First-principles data

compound & case & method & remark & result \\
\hline
gaseous SiCl(NH2)2 & name: diamidochlorosilicon & binary-encounter-Bethe (BEB) theory on Hartree-Fock orbitals with an ωB97M-V threshold & this method missed its lab check & peak total electron-impact ionization cross section 11.2 Å² \\
gaseous SiHFI & name: fluoroiodosilyl radical & binary-encounter-Bethe (BEB) theory on G0W0 levels//ωB97X-D3(BJ) & this method missed its lab check & peak total electron-impact ionization cross section 9.74 Å² \\
gaseous BMe2(CH2SiMe3) & name: dimethyl(trimethylsilylmethyl)borane & binary-encounter-Bethe (BEB) theory on G0W0 levels//ωB97X-D3(BJ) & this method missed its lab check & peak total electron-impact ionization cross section 24.8 Å² \\
gaseous Mn(iPr-amd)2 & name: bis(N,N'-diisopropylacetamidinato)manganese & binary-encounter-Bethe (BEB) theory on G0W0 levels//ωB97X-D3(BJ) & not checked against measurements & peak total electron-impact ionization cross section 60.1 Å²; electron energy at the peak of the ionization cross section 74 eV \\
gaseous MeN=CH2 & name: N-methylmethanimine & binary-encounter-Bethe (BEB) theory on G0W0 levels//ωB97X-D3(BJ) & this method missed its lab check & peak total electron-impact ionization cross section 7.68 Å² \\
gaseous SnMe3(acac) & name: (acetylacetonato)trimethyltin & binary-encounter-Bethe (BEB) theory on G0W0 levels//ωB97X-D3(BJ) & this method missed its lab check & peak total electron-impact ionization cross section 30.1 Å² \\
gaseous NbCl4(NHMe) & name: tetrachloro(methylamido)niobium & binary-encounter-Bethe (BEB) theory on G0W0 levels//ωB97X-D3(BJ) & not checked against measurements & peak total electron-impact ionization cross section 23.8 Å²; electron energy at the peak of the ionization cross section 70 eV \\
gaseous BBr3(CO) & name: tribromo(carbonyl)boron & binary-encounter-Bethe (BEB) theory on Hartree-Fock orbitals with an ωB97M-V threshold & this method missed its lab check & peak total electron-impact ionization cross section 15.5 Å² \\
gaseous GaMe(NMe2)2 & name: bis(dimethylamido)(methyl)gallium & binary-encounter-Bethe (BEB) theory on Hartree-Fock orbitals with an ωB97M-V threshold & this method missed its lab check & peak total electron-impact ionization cross section 21.4 Å² \\
gaseous Ga(EtCp)Me & name: (ethylcyclopentadienyl)(methyl)gallium & binary-encounter-Bethe (BEB) theory on Hartree-Fock orbitals with an ωB97M-V threshold & this method missed its lab check & peak total electron-impact ionization cross section 22.3 Å² \\
gaseous BF2(NH3) & name: amminedifluoroboron & binary-encounter-Bethe (BEB) theory on Hartree-Fock orbitals with an ωB97M-V threshold & this method missed its lab check & peak total electron-impact ionization cross section 6.57 Å² \\
gaseous Ga(EtCp) & name: (ethylcyclopentadienyl)gallium & binary-encounter-Bethe (BEB) theory on G0W0 levels//ωB97X-D3(BJ) & this method missed its lab check & peak total electron-impact ionization cross section 21.4 Å² \\
gaseous Mo(O2CH)3 & name: tris(formato)molybdenum & binary-encounter-Bethe (BEB) theory on G0W0 levels//ωB97X-D3(BJ) & not checked against measurements & peak total electron-impact ionization cross section 20.1 Å²; electron energy at the peak of the ionization cross section 92 eV \\
gaseous TiOCl2 & name: dichlorooxotitanium & binary-encounter-Bethe (BEB) theory on G0W0 levels//ωB97X-D3(BJ) & not checked against measurements & peak total electron-impact ionization cross section 11.4 Å²; electron energy at the peak of the ionization cross section 77 eV \\
gaseous PH2(SH) & name: (sulfanyl)phosphine & binary-encounter-Bethe (BEB) theory on G0W0 levels//ωB97X-D3(BJ) & this method missed its lab check & peak total electron-impact ionization cross section 8.97 Å² \\
gaseous GeH3Cl & name: chlorogermane & binary-encounter-Bethe (BEB) theory on G0W0 levels//ωB97X-D3(BJ) & this method missed its lab check & peak total electron-impact ionization cross section 8.19 Å² \\
gaseous Zn(nPr) & name: propylzinc & binary-encounter-Bethe (BEB) theory on G0W0 levels//ωB97X-D3(BJ) & this method missed its lab check & peak total electron-impact ionization cross section 12.5 Å² \\
gaseous SiHMe3 & name: trimethylsilane & binary-encounter-Bethe (BEB) theory on Hartree-Fock orbitals with an ωB97M-V threshold & this method missed its lab check & peak total electron-impact ionization cross section 12.6 Å² \\
gaseous W(CO)3 & name: tricarbonyltungsten & binary-encounter-Bethe (BEB) theory on G0W0 levels//ωB97X-D3(BJ) & not checked against measurements & peak total electron-impact ionization cross section 16.4 Å²; electron energy at the peak of the ionization cross section 78 eV \\
gaseous PI & name: phosphorus monoiodide & binary-encounter-Bethe (BEB) theory on G0W0 levels//ωB97X-D3(BJ) & this method missed its lab check & peak total electron-impact ionization cross section 9.58 Å² \\
gaseous MoF(OH) & name: fluoro(hydroxo)molybdenum & binary-encounter-Bethe (BEB) theory on G0W0 levels//ωB97X-D3(BJ) & not checked against measurements & peak total electron-impact ionization cross section 8.96 Å²; electron energy at the peak of the ionization cross section 86 eV \\
gaseous AlH(OH) & name: hydrido(hydroxo)aluminium & binary-encounter-Bethe (BEB) theory on G0W0 levels//ωB97X-D3(BJ) & this method missed its lab check & peak total electron-impact ionization cross section 5.73 Å² \\
gaseous VOF2 & name: difluorooxovanadium & binary-encounter-Bethe (BEB) theory on G0W0 levels//ωB97X-D3(BJ) & not checked against measurements & peak total electron-impact ionization cross section 7.11 Å²; electron energy at the peak of the ionization cross section 110 eV \\
gaseous SbH2Br & name: bromodihydridoantimony & binary-encounter-Bethe (BEB) theory on Hartree-Fock orbitals with an ωB97M-V threshold & this method missed its lab check & peak total electron-impact ionization cross section 9.53 Å² \\
gaseous CoCp(CO)(N2) & name: carbonyl(cyclopentadienyl)(dinitrogen)cobalt & binary-encounter-Bethe (BEB) theory on G0W0 levels//ωB97X-D3(BJ) & not checked against measurements; a ground state's spin is unsure & peak total electron-impact ionization cross section 22.0 Å²; electron energy at the peak of the ionization cross section 87 eV \\
gaseous GeMe3(SMe) & name: (methanethiolato)trimethylgermane & binary-encounter-Bethe (BEB) theory on G0W0 levels//ωB97X-D3(BJ) & this method missed its lab check & peak total electron-impact ionization cross section 20.9 Å² \\
gaseous Se(OMe) & name: methoxoselenium & binary-encounter-Bethe (BEB) theory on G0W0 levels//ωB97X-D3(BJ) & this method missed its lab check & peak total electron-impact ionization cross section 8.99 Å² \\
gaseous SnCl3(NCO) & name: trichloro(isocyanato)tin & binary-encounter-Bethe (BEB) theory on G0W0 levels//ωB97X-D3(BJ) & this method missed its lab check & peak total electron-impact ionization cross section 17.1 Å² \\
gaseous Se(NEtMe)(OH) & name: (ethylmethylamido)(hydroxo)selenium & binary-encounter-Bethe (BEB) theory on G0W0 levels//ωB97X-D3(BJ) & this method missed its lab check & peak total electron-impact ionization cross section 17.6 Å² \\
gaseous SiH3(hfac) & name: (hexafluoroacetylacetonato)silane & binary-encounter-Bethe (BEB) theory on G0W0 levels//ωB97X-D3(BJ) & this method missed its lab check & peak total electron-impact ionization cross section 21.5 Å² \\
gaseous Ge(SH)2 & name: bis(sulfanyl)germanium & binary-encounter-Bethe (BEB) theory on G0W0 levels//ωB97X-D3(BJ) & this method missed its lab check & peak total electron-impact ionization cross section 12.7 Å² \\
gaseous Zn(iPr) & name: isopropylzinc & binary-encounter-Bethe (BEB) theory on Hartree-Fock orbitals with an ωB97M-V threshold & this method missed its lab check & peak total electron-impact ionization cross section 11.6 Å² \\